Q: What does rigid-ion Morse (force field) give for Ba2SrZr2SnO9 (P3m1, no. 156) ((0001) plane strained biaxially by +2%, remaining dimensions unchanged)?
A: The energy difference ΔE with respect to the unstrained lattice is 13.50 meV/atom and the direction-averaged in-plane stress σip (positive for tension) is 7.149 GPa.

Q: What does PET-OMAD-S (machine-learned potential) give for ZrN (P63/mmc) (+3% biaxial strain in the (0001) plane)?
A: The energy difference ΔE with respect to the unstrained lattice is 32.33 meV/atom and the direction-averaged in-plane stress σip (positive for tension) is 14.32 GPa.

Q: What does r2SCAN give for Sc2InGaO6 (R3, no. 146) (uniaxial [1-100] strain of +1.5%)?
A: The energy difference ΔE with respect to the unstrained lattice is 1.717 meV/atom and the uniaxial tensile stress (negative in compression) is 3.204 GPa.

Q: What does MACE-MPA-0+D3(BJ) (machine-learned potential) give for ordered CdSe0.375Te0.625 (Pm, no. 6) (-3.6% [010] uniaxial strain, lateral dimensions fixed)?
A: The energy difference ΔE with respect to the unstrained lattice is 8.526 meV/atom and the uniaxial tensile stress (negative in compression) is -2.365 GPa.